Calculations on RhGeS (P21/c) with DFT-r2SCAN yield an average distance from the Ge site to its 4 nearest neighbors of 2.469 Å.
With DFT-r2SCAN, we obtain for germanium (Ge) (C2/m) an average distance from the Ge site to its 4 nearest neighbors of 2.462 Å.
Calculations on PbBeMgGeAs₄ (C2) with DFT-HSE06 yield an average distance from the Ge site to its 4 nearest neighbors of 2.465 Å.
With DFT-PBEsol, we obtain for magnesium orthogermanate (Mg₂GeO₄) (P3̄m1) (remark: doubtful) an average distance from the Ge site to its 4 nearest neighbors of 1.776 Å.